Formula & Symmetry & System & Theory & Remark & Average bond length change upon relaxation from the ideal cut [%] & max. NW cross-sectional width (nucleus to nucleus) [Å] \\
\hline
PtAl & P2$_{1}$3, cubic & unsupported nanowire of diameter 0.75 nm with its axis along [111], made, 26 atoms per repeat, as Al13Pt13 & r2SCAN & partly reconstructed from the ideal cut & 3.7 & 6.7 \\
NiSi$_{2}$ & Fm$\bar{3}$m, cubic & unsupported nanowire of diameter 0.47 nm with its axis along [110], made, 5 atoms per repeat, as Ni2Si3 & r2SCAN & magnetic here, unlike the bulk, perhaps spuriously & -6.1 & 4.2 \\
NiAl & Pm$\bar{3}$m, cubic & unsupported nanowire of diameter 1.15 nm with its axis along [110], made, 36 atoms per repeat, as Al18Ni18 & r2SCAN & magnetic here, unlike the bulk, perhaps spuriously & -1.3 & 10.5 \\
IrAl & Pm$\bar{3}$m, cubic & unsupported nanowire of diameter 0.44 nm with its axis along [111], made, 6 atoms per repeat, as Al3Ir3 & r2SCAN & magnetic here, unlike the bulk, perhaps spuriously & -3.4 & 2.5 \\
Al$_{3}$Sc & Pm$\bar{3}$m, cubic & unsupported nanowire of diameter 0.78 nm with its axis along [111], made, 20 atoms per repeat, as Al15Sc5 & r2SCAN & magnetic here, unlike the bulk, perhaps spuriously & -1.4 & 7.1 \\
CoSi$_{2}$ & Fm$\bar{3}$m, cubic & unsupported nanowire of diameter 1.64 nm with its axis along [100], made, 90 atoms per repeat, as Co30Si60 & r2SCAN & partly reconstructed from the ideal cut & -0.4 & 15.7 \\
MoP & P$\bar{6}$m2, hexagonal & unsupported nanowire of diameter 0.92 nm with its axis along [10$\bar{1}$0], made, 26 atoms per repeat, as Mo13P13 & r2SCAN & magnetic here, unlike the bulk, perhaps spuriously & -1.0 & 8.3 \\
Al & Fm-3m & free-standing 0.45 nm diameter [100] nanowire, 4 atoms per repeat & r2SCAN & magnetic here, unlike the bulk, perhaps spuriously & -2.6 & 2.7 \\